Within scalar-relativistic r²SCAN, a pair of neutral Na and Cl atoms in vacuum (lowest-lying state found, central collision (b = 0), energy in the centre-of-mass frame) (remark: not checked against measurements) is found to have a r_min(E = 1 eV) of 1.647 Å, a r_min(E = 3 eV) of 1.570 Å, a r_min(E = 10 eV) of 1.395 Å, a r_min(E = 30 eV) of 1.121 Å, a r_min(E = 100 eV) of 0.811 Å and a r_min(E = 300 eV) of 0.595 Å.
The reaction In* + HfCl4(g) → [1 Hf in In's place, with 1 Cl adsorbed]* + InCl3(g) at a top In atom (originally bonded to 5 O) on adsorbate-free In₂O₃(111) (bixbyite) (periodic surface cell, 1.78 nm² in area) was studied in ωB97M-V//r²SCAN+rVV10 (remark: not checked against measurements), where its ΔE_rxn of the conversion equals -2.41 eV.
Within PBEsol, wurtzite Al0.67Sc0.33N with Ga on 8.33% of the cation sites ((0001) film at -2% biaxial strain, one quasi-random Al28Sc16Ga4N48 cell, lowest unconstrained path found for polarization reversal in 48 formula units) (remark: not checked against measurements) is found to have a ferroelectric switching energy barrier of 73.5 meV per formula unit.
Within HSE06 on r²SCAN geometries, an O atom (bonded to 2 In, 1 Ga and 1 Zn; 3.47 Å from the defect) at an O vacancy holding one H (charge -1; as H on metal; the missing O was bonded to 2 In and 1 Ga; nearest metals Ga at 1.9 Å, In at 2.0 Å, In at 2.2 Å, Zn at 3.3 Å and Zn at 3.4 Å) in amorphous InGaZnO4 of low density (4.75 g/cm³) (remark: such values missed their lab check; a learned potential made the glass; the structure isn't a minimum in HSE06; metals trap two of the electrons, and in HSE06 such forms are almost never as stable as charge +1) is found to have a ¹⁷O quadrupole coupling C_Q (eQV_zz/h) of -3.73 MHz.
the gas-phase dissociative ionization e⁻ + InCl2(StBu) → InCl2⁺ + StBu + 2 e⁻ was studied in ωB97M-V//ωB97X-D3(BJ) (remark: not checked against measurements), where its thermochemical threshold E_th(0 K) equals 11.03 eV.
Within transition-state theory on r²SCAN+rVV10, the reaction N-H* + MoCl5 → N-MoCl4* + HCl at a full inhibitor layer of (dimethylamino)trimethylsilane (bound by SiMe3(NMe2) + H* → SiC3H9* + C2H7N; 2.5 per nm²) on amorphous Si₂N₂O slab bearing NH₂ (1.7 nm⁻²), OH (3.4 nm⁻²) and NH (3.4 nm⁻²) (lateral cell area 1.18 nm², under 10 Pa of gas) (remark: not checked against measurements; its edge-sharing tetrahedra may be unusually reactive; one patch of a glass that a learned potential made; the slab has a lower form; with estimated vibrations) is found to have a log10(r_net / s⁻¹) per site at 250 °C, competing reactions neglected of -3.3, a log10(r_net / s⁻¹) per site at 400 °C, competing reactions neglected of -3.2 and a log10(r_net / s⁻¹) per site at 550 °C, competing reactions neglected of -3.2.
Within r²SCAN+rVV10, iPrOH adsorbed on bare θ-TaN(0001), ending in Ta (coverage 1.12 per nm², intact) (remark: the surface is metastable, as it has a lower form; at best metastable, as a reacted form is lower in r2SCAN+rVV10) is found to have a surface distortion energy of 0.11 eV, an adsorbate distortion energy of 0.08 eV, an interaction energy (E_int) of the distorted fragments, adsorbate and surface of -1.49 eV and a nonlocal dispersion contribution to the adsorption energy of -0.34 eV.
Within r²SCAN+rVV10, the reaction Al-N + H2O → Al-OH + H-N of one molecule with one Al-N bond in a-Al₃O₃N (one 1.87 Å bond chosen for a low-energy saddle point, first shell 3 O + 1 N around the attacked Al and 4 Al around the leaving N, whose remaining bonds make angles of 87°, 116° and 129° with that bond) (remark: this method missed its lab check on reaction energies; a learned potential made the glass; other bonds change too; the search is unsure in glasses with a metal; the attacked bond doesn't fully break) is found to have an energy of the product minus that of the free molecule plus the empty glass of 0.18 eV.
Within r²SCAN+SOC + Boltzmann transport with a constant mean free path, Heusler ScPd₂Sn (No. 225) (r2SCAN lattice parameters and atomic positions) (remark: the same calculation in r2SCAN missed its lab check) is found to have an ordinary Hall coefficient R_0 in the weak-field limit at 295 K (negative for electron-like carriers) of 3.77 ×10⁻¹⁰ m³/C.
A C atom (in C7H11NZr; bonded to H, 2 C and Zr; one of 5 alike) of the adsorbed product of the step O-H* + O-Zr(C5H5)(NMe2)2* → (O)2Zr(C5H5)(NMe2)* + HNMe2 (earlier: ZrCp(NMe2)3 binds at O-H and loses NMe2 as HNMe2) on amorphous SiO₂ with 4.1 OH groups/nm² (adsorbed at a surface density of 0.69 × 10¹⁴ per cm²) was studied in r²SCAN on r²SCAN+rVV10 geometries (remark: one small patch, and a learned potential made the glass; the surface is metastable, as it has a lower form; the product may have lower forms), where its ground-state Bader charge of C equals -0.18 e, its net Bader charge of the core-ionized carbon atom, core-hole charge included equals -1.27 e, its Bader electron gain ΔN of the adsorbate in response to core ionization (overestimates the transferred charge) equals 0.16 and its CLS_max − CLS_min for C 1s over like atoms (initial state) equals 0.15 eV.
B2 IrAl (Pm-3m) (averaged over orientations, single crystal with fully diffuse surfaces) was studied in r²SCAN + a Boltzmann size-effect model (remark: not checked against measurements; its bulk resistivity comes from a calculation that missed its lab check), where its 295 K resistivity of a 5 nm-thick film equals 23.7 μΩ cm, its 295 K resistivity of a 10 nm-thick film equals 15.1 μΩ cm, its 295 K resistivity of a 20 nm-thick film equals 10.1 μΩ cm and its 295 K resistivity of a 50 nm-thick film equals 6.42 μΩ cm.
An In atom (bonded to 7 O at 2.12 to 2.52 Å) in amorphous In-Ga-Zn-O (In:Ga:Zn = 2:1:3) (undefected host, quenched structure no. 1) was studied in LAK on r²SCAN geometries (remark: such values missed their lab check, which had only other elements; a learned potential made the glass), where its C_Q(¹¹⁵In) equals 183 MHz.
Within transition-state theory with Eckart tunneling on ωB97M-V//ωB97X-D3(BJ), the homogeneous gas reaction in which RuCl₂(CO)₂ oxidatively adds NH₃ to afford RuH(NH₂)Cl₂(CO)₂ (remark: this method missed its lab check on rates; may be far slower at low pressure; the pair may be trapped as a complex) is found to have a log10 of the reaction efficiency k/k_coll at 100 °C in the high-pressure limit of -16.0, a log10 of the reaction efficiency k/k_coll at 200 °C in the high-pressure limit of -13.6, a log10 of the reaction efficiency k/k_coll at 300 °C in the high-pressure limit of -12.0 and a log10 of the reaction efficiency k/k_coll at 400 °C in the high-pressure limit of -10.8.
Within ωB97M-V//PBE0-D3(BJ), gaseous IrHBr2 is found to have a multiplicity of the most stable spin state of 3.
Within PBE0-D3(BJ), gaseous TiCl3(NEtMe) is found to have a dipole moment of 4.28 D, an energy of the highest occupied molecular orbital of -7.59 eV, a theoretical HOMO-LUMO energy gap of 4.80 eV, a zero-point vibrational energy of 301.4 kJ/mol, a standard entropy S° at 298 K of 463 J/(mol K) and a harmonic frequency of the mode with the highest IR intensity of 482 cm⁻¹.
Within rev-vdW-DF2//r²SCAN+rVV10, the reaction Ru(EtCp)(dmpd) → C14H19Ru* + H* (by C-H scission; Ru(EtCp)(dmpd) = (2,4-dimethylpentadienyl)(ethylcyclopentadienyl)ruthenium) at a full inhibitor layer of acetic acid (bound by AcOH → C2H3O2* + ½ H2; 7.6 per nm²) on bare Ru(0001) surface (1.57 nm² of surface per supercell) (remark: not checked against measurements; from a constrained structure, not a true saddle; the inhibitors move aside, over an unknown barrier) is found to have a ΔE_TS (vs. separated reactants) of 3.52 eV, an activation barrier relative to the adsorbed state of 3.93 eV and a change in transition-state energy on inhibition, inhibited minus uninhibited, most favourable site on each surface of 4.69 eV.
Within RPBE//r²SCAN+rVV10, the reaction Si3H8(g) → Si2H5* + SiH3* (dissociative adsorption) at neighbouring atoms of two dimers in one row (bare Ge and bare Ge) on otherwise H-covered Si(001)-2×1 (2.36 nm² cell) (remark: not checked against measurements) is found to have an E_ads before reaction (negative = bound) of 0.14 eV and a ΔE_rxn from the separated reactants to the product of -1.37 eV.
Within rev-vdW-DF2, NH₂/C49-TiSi₂(021) (Si-terminated, a < c < b) is found to have a q_ads (Bader) of -0.71 e, a ΔΦ_ads at an area of 1.36 nm² per adsorbate of -0.37 eV and a highest adsorbate normal-mode frequency (harmonic approximation) of 3431 cm⁻¹.
Within r²SCAN-D4//ωB97X-D3(BJ) (ωB97X-V for some structures), the gas-phase silylation Ru(C2H5)Cp(CO)2 + SiH4 → Ru(C2H5)(SiH3)(CO)2 + CpH (remark: not checked against measurements) is found to have a reaction enthalpy ΔH_r (298 K) of 129.4 kJ/mol.
Within harmonic transition-state theory on optB88-vdW//rev-vdW-DF2, the reaction CHCHCHCH(C)O* → CHCCHCH(C)O* + H* on Mo(111) (remark: the same calculation in rev-vdW-DF2 missed its lab check on barriers) is found to have a log10(k_f/s⁻¹) at 200 °C of 4.9, a log10(k_f/s⁻¹) at 300 °C of 6.4, a log10(k_f/s⁻¹) at 400 °C of 7.4 and a base-10 logarithm of the per-site reverse rate constant in s⁻¹ at 300 °C and unit coverages of 5.7.
A Zn atom (bonded to 4 O at 1.93 to 2.11 Å) in amorphous In-Ga-Zn-O (In:Ga:Zn = 2:2:1) (undefected host, quenched structure no. 6) was studied in r²SCAN (remark: such values missed their lab check; a learned potential made the glass), where its zinc-67 quadrupolar coupling C_Q equals 25.5 MHz and its electric field gradient asymmetry parameter equals 0.68.
Within r²SCAN+rVV10, the reaction [C6H6N]* + HfCl4 → Cl* + [C6H6N]HfCl3 at a full inhibitor layer of aniline (bound by aniline → C6H6N* + ½ H2; 4.3 per nm²), less one molecule per cell, on NiAl(110) (clean surface) (0.92 nm² of surface per supercell) (remark: not checked against measurements) is found to have a ΔE_rxn (separated reactants → adsorbed products) of -0.78 eV and a reaction energy between isolated reactants and isolated products of 0.30 eV.
Within PBEsol on r²SCAN+rVV10 geometries, a freestanding ZrO₂ membrane with (010) faces and 6 cation layers, derived from the monoclinic P21/c polymorph (clean surface, 1×2 supercell) (remark: not checked against measurements) is found to have a surface formation energy (mean of both faces) of 1.33 J/m2, a total energy relative to the bulk m-phase (P21/c) of 371.1 meV per cation and an absolute difference in E_vac between the top and bottom surfaces of 0.00 eV.
a rearranged form of fluorinated β-Ga2O3(010), with terminal F and bridging F, after replacing 2.2 O per nm² by 2 F each (1.37 nm² cell) was studied in HSE06//r²SCAN+rVV10 (remark: a rebuilt layer, which a real surface needn't reach), where its shift of the vacuum level from the unmodified surface, relative to the potential deep in the slab equals 0.25 eV.
Within a collision-limit estimate on PBE0-D3(BJ), the gas-phase reaction WOF4(thf) → WOF4 + THF (thf: tetrahydrofuran) (remark: not checked against measurements) is found to have a common logarithm of an upper bound on the high-pressure-limit rate constant in s⁻¹ at 200 °C of 8.5, a common logarithm of an upper bound on the high-pressure-limit rate constant in s⁻¹ at 300 °C of 10.2 and a common logarithm of an upper bound on the high-pressure-limit rate constant in s⁻¹ at 400 °C of 11.4.
Within optB88-vdW//rev-vdW-DF2, the reaction Co(tmeda)Cl2* + H* → Co(tmeda)Cl* + HCl* on Al/Co-terminated CoAl(110) (tmeda: tetramethylethylenediamine) (remark: this method puts whole depositions too far uphill) is found to have a ΔE of reaction with adsorbates at infinite separation of 1.02 eV.
Within B3LYP-D4/C-PCM, the aqueous YF₂(H₂O)-OY(OH)₂(H₂O) + H₂O₂ reaction (Y–O cleaved, etchant O–O bond preserved, Y₂O₃ cluster model) (explicit solvation by 3 further H2O, 1 mol dm⁻³ etchant, mechanism in which the metal first coordinates the new ligand) (remark: this method missed its lab check; the metal has fewer neighbors than in many solids, so may react far more easily than its film; the metal may hold too few waters; ωB97M-V's barriers on metals are below measured ones; forms with a further bridge, which can be much lower, were left out) is found to have a Gibbs free energy at 25 °C of the upper point relative to the lower point (points taken from the ωB97M-V barrier) of 34.6 kJ/mol.
Within RPBE//r²SCAN+rVV10, a full inhibitor layer of aniline (bound by aniline + OH* → C6H6N* + H2O) on disordered RuO₂ layer on Ru(0001), with 3.8 OH per nm² (a model of ruthenium's native oxide) (1.57 nm² supercell, coverage of 3.8 molecules/nm²) (remark: r2SCAN+rVV10 missed its lab check on layers' densities and losses; its electronic state is in doubt; one patch of a glass that a learned potential made; sensitive to the site) is found to have an average reaction energy per molecule of 0.27 eV.
the reactant complex for WCl₅ + SiH(OSiH₃)₃ → W(Si(OSiH₃)₃)Cl₄ + HCl in the gas phase (doublet; second reactant: a molecular model of a hydride; surface modeled: silica) was studied in ωB97X-D3(BJ), where its W–Cl distance (bond broken in the reaction) equals 2.33 Å, its W-Cl MBO (bond broken on reaction) equals 1.00, its H–Si distance (bond broken in the reaction) equals 1.46 Å, its H-Si MBO (bond broken on reaction) equals 0.99, its tungsten–silicon distance for the bond that the reaction forms equals 3.42 Å and its MBO of the W–Si bond that forms in the reaction equals 0.00.
Within optB88-vdW//rev-vdW-DF2, atomic I adsorbed on Cu(111) (remark: the same calculation in rev-vdW-DF2 missed its lab check) is found to have an adsorption energy, with more negative values meaning stronger binding of -2.82 eV and a ΔE_f [HI(g)/H₂(g) reference] of -1.74 eV.
the ligand redistribution RuF₅(g) + AlH₃(g) → RuHF₄(g) + AlH₂F(g) was studied in transition-state theory with Eckart tunneling on PW6B95-D3(BJ)//ωB97X-D3(BJ) (remark: not checked against measurements; part of the path wasn't followed, so the barrier may be higher; overstated, as the saddle lies below the reactants; the pair may be trapped as a complex), where its log10 k at 100 °C (high-pressure limit, k in cm³ molecule⁻¹ s⁻¹) equals -9.4, its log10 k at 200 °C (high-pressure limit, k in cm³ molecule⁻¹ s⁻¹) equals -9.4, its log10 k at 300 °C (high-pressure limit, k in cm³ molecule⁻¹ s⁻¹) equals -9.6 and its log10 k at 400 °C (high-pressure limit, k in cm³ molecule⁻¹ s⁻¹) equals -9.8.
The bound vacancy–carbon pair in iridium (Ir) (No. 225) (C adjacent to 5 Ir, including the cost of creating the vacancy, diamond as the carbon source) was studied in RPBE on rescaled r²SCAN geometries (remark: not checked against measurements), where its solution energy without ZPE correction equals 2.93 eV.